At the MACE-MPA-0 (machine-learned potential) level, Co substituting for Pt (next to 1 Mn and 11 Pt) in MnPt8 (I4/mmm) (1 in 24) shows a ΔE_sub of 0.09 eV.
At the vdW-DF3-opt2 level, an isolated sheet of HRhS2 shows a theoretical maximum gap around the Fermi energy of 0.628 eV and a theoretical electronic gap between occupied and empty levels of 0.628 eV.
According to r2SCAN+D3(BJ)-ATM, tetragonal WCuBa2O6 (#139) has a maximum atom-resolved spin moment of 0.711 μB.
At the DD-RSH-CAM level, the neutral S_{Se} defect (next to 3 Pt) in trigonal Pt3SnS4Se4 (#164) (36-site supercell) shows a theoretical maximum gap around the Fermi energy of 0.855 eV and a theoretical electronic gap between occupied and empty levels of 0.855 eV.
According to MACE-MPA-0 (machine-learned potential), monoclinic AlGa2AsTe2S (#8) has a volume per atom of 27.9 Å3/atom.
At the SevenNet-0 (machine-learned potential) level, the neutral V_{Fe} defect in tetragonal PtIr6Fe (#123) (32-atom supercell, elemental reference states) shows a formation energy E_f of 1.33 eV.
At the PET-MAD-S 1.6 (machine-learned potential) level, tetragonal Al4GaP2As3 (#119) shows a volume per atom of 21.9 Å3/atom.
According to PBEsol, the Ni_{Fe} defect in tetragonal PtRh6Fe (#123) (1/4 substitution) has an electronic DOS in a window of about ±0.4 eV centered on the Fermi energy of 1.356 states/eV per atom, a DOS spin polarization near E_F of 3.96 %, a total spin moment m_s of the cell of 2.4 μB and a maximum atom-resolved spin moment of 2.813 μB.
According to r2SCAN, the Ti_{In} defect (3-fold site) in rhombohedral In3Se4 (#166) (1/12 substitution) has an electronic DOS in a window of about ±0.4 eV centered on the Fermi energy of 0.267 states/eV per atom.
According to PBEsol, triclinic Fe2Si8As3P5 (#1) has an E_f of -0.28 eV atom⁻¹.
At the PBEsol+DMFT level, a neutral Mn vacancy in MnAu2Al (P4/mmm) (32-atom cell) (remark: not the ground state) shows a largest long-lived d-shell local moment in the paramagnetic state of 3.792 μB and a largest instantaneous d-electron local moment of 3.881 μB.
At the LDA level, the trigonal ZnLiNaTe2(11-20) surface (#156) (13.3 Å thick film) shows an ionization potential (IP) of 5.05 eV.